DFT results

fluorinated monoclinic HfO2(001), with 7.6 bridging F per nm², surface O atom (bonded to H and 2 Hf; 0.2 Å below the adsorbate-free surface's top heavy atom) beside reacted HCl (split into Cl (on Hf) and H (on O)), coverage 0.95 per nm²
functional: HSE06 ΔSCF on r2SCAN+rVV10 geometries
remark: its lab check passed, but had no case like this; one of several forms of this termination; the surface is metastable, as it has a lower form; other products may be lower
binding energy E$_b$ of the oxygen 1s level with respect to the vacuum level of the surface without adsorbates (calibrated to one measured line): 537.97 eV
ΔE$_B$(O 1s) relative to the substrate line: 1.49 eV